Simulation summary

## In3Se4 (P-43m)
optPBE-vdW results
electronic DOS in a window of about ±0.4 eV centered on the Fermi energy: 0.348 states/eV per atom

## AlZr4As (P4/mcc), (101) surface, thickness t = 8.4 Å
PET-OMAD-S (machine-learned potential) results
surface energy per unit area: 1.71 J/m²

## GaNi2La (P6_3/mmc), (10-10) surface, thickness t = 10.8 Å
HSEsol results
remark: doubtful
electronic DOS in a window of about ±0.2 eV centered on the Fermi energy: 0.520 states/eV per atom

## Au6In (P4/mmm)
WC results
electronic DOS in a window of about ±0.4 eV centered on the Fermi energy: 0.319 states/eV per atom

## mercury(II) selenide (Pnma), neutral selenium-on-mercury antisite defect, cell size N_atoms = 32
r2SCAN+D3(BJ) results
mean radial displacement of the defect's first coordination shell (positive outward): 0.029 Å
maximum atomic displacement in the host lattice: 0.255 Å

## Ir3Ru (I4/mmm), platinum incorporated on the iridium sublattice (site 2 of 2), 1 out of 24
hybrid DFT (HSE06) results
remark: doubtful
ΔE_sub: 0.39 eV

## Ca2MgTeS2 (Immm)
SevenNet-0 (machine-learned potential) results
remark: doubtful: the cell and its end members may not have kept one structure
enthalpy of mixing ΔH_mix from the Immm end members Ca2MgS3 and Ca2MgTe3: 64.73 meV atom⁻¹

## ordered Ga0.6Al0.4P0.6Sb0.4 (R3m), (11-20) surface, thickness t = 8.1 Å
optPBE-vdW results
ionization potential (IP): 5.18 eV

## La2OSe2 (Cmc2_1), (110) surface, thickness t = 12.0 Å
optPBE-vdW results
computed lowest direct band-gap energy E_dir: 1.682 eV

## AsSeCl (P3m1)
PET-OMAD-S+D3(BJ) (machine-learned potential) results
remark: without LO-TO splitting
highest Γ-point phonon frequency: 284 1/cm

## Mo2WTa, (010) slab, about 9 Å thick, orientation given in the ordered crystal's axes, with niobium in place of the outermost molybdenum
DFT (r2SCAN) results
E_vac − E_F: 4.72 eV

## CuBaAs (P6_3/mmc), neutral missing barium atom, pure-element reservoirs, 24-atom supercell
DFT (PBEsol) results
remark: doubtful
formation energy: 3.61 eV